Simulation summary

a Se vacancy with added 2 H near the interface of amorphous HfO2 on monolayer WSe2 (1.6 Å from interface 1 in monolayer WSe2) was studied in HISS (remark: one site in one model; the same calculation in HSE06 missed its lab check), where its transition level above valence band of monolayer WSe2 (+2/+1) equals 0.26 eV, its transition level above valence band of monolayer WSe2 (+1/0) equals 0.86 eV, its transition level above valence band of monolayer WSe2 (0/-1) equals 1.00 eV and its transition level above valence band of monolayer WSe2 (-2/-3) equals 1.75 eV.